Simulation summary

Calculations on Li4AlGa3O8 in P-3m1 with GGA-PBE yield an average electron effective mass of 0.37 mₑ.
Calculations on Ta3Hg in Pm-3m, No. 221 with r²SCAN yield a DOS near EF (about ±0.2 eV) of 1.215 states/eV per atom and a ⟨vF⟩ of 3.730 10⁵ m/s.
Calculations on MoPtS4 in P2/m, No. 10 with rev-vdW-DF2 yield a DOS near EF (about ±0.2 eV) of 0.559 states/eV per atom.
Calculations on CaZn5 in P6/mmm, No. 191 with LDA yield a V/N of 15.9 Å3/atom.
Calculations on RbLiTa2O6 in Pmm2, No. 25 (+2% uniaxial strain along [100]) with SCAN (remark: doubtful) yield a directionally averaged hole effective mass (harmonic mean) of 1.758 mₑ.
Calculations on MgCdTe2 in P3m1, No. 156 with GGA-PBE (remark: doubtful) yield an ε(0) of 9.8.
Calculations on AlCdInO4 in R3m, No. 160 with r2SCAN0 yield a calculated band-gap energy of 3.60 eV.
With revPBE, we obtain for CuZr in Cm (+3% biaxial strain in the (010) plane) a calculated band-gap energy of 0.00 eV.